[GGA-PBEsol] Nb2AsP in P1, neutral P-on-Nb antisite (site 1 of 4), 24-atom cell (remark: doubtful): total spin moment ms of the cell = 0.276 Bohr magnetons, largest atomic spin magnetic moment = 0.043 Bohr magnetons
[r2SCAN+D3(BJ)] W2S2SeTe in Cm, sheet, 1 layer: cleavage energy = 0.41 J m-2
[r²SCAN] cubic ordered Ba₀.₅Ca₀.₅Au in Fm3̄m, no. 225, neutral antisite Ca on the Ba sublattice (Ca(Ba)), simulation box of 32 atoms: mean radial displacement of the defect's first coordination shell (positive outward) = -0.231 angstrom, maximum change in position of a host atom = 0.231 angstrom
[GGA-PBEsol] (112̄0) rhombohedral FrLuSe₂ surface in R3̄m, no. 166, thickness t = 4.1 Å: EA = 2.47 eV
[EAM (force field)] TaW2Mo2 in R-3m, (0001) surface, 13.7 Å film: surface formation energy = 2.67 J m-2
[HSE12] TlO3Cl in R3m: mh* (harmonic average over directions) = 1.258 mₑ
[r²SCAN] Ni6Zn2N in Fm-3m, (111) surface, 12.5 Å film: surface formation energy = 1.88 J m-2
[PET-OMat-S (machine-learned potential)] orthorhombic MoCo₅Pt₆ in Immm, no. 71: shear modulus (VRH average) = 104.8 GPa, E_VRH = 263.4 GPa, Hill-averaged Poisson ratio = 0.257, longitudinal sound speed in the polycrystalline material = 4.513 km/s, polycrystalline shear wave velocity = 2.580 km/s, Debye temperature derived from elastic moduli = 356.5 K